Y₄ScCu₅ (P4/mmm, no. 123) by PET-MAD-S 1.6 (machine-learned potential) -> mean atomic volume 20.0 Å³ per atom
Ge₅Si₂ (Cm, no. 8), neutral Ge vacancy (VGe) (site 7 of 10), Ge-rich environment, 42 atoms per supercell by LDA (remark: doubtful: it includes the strain energy of another functional's geometry) -> defect formation energy 2.79 eV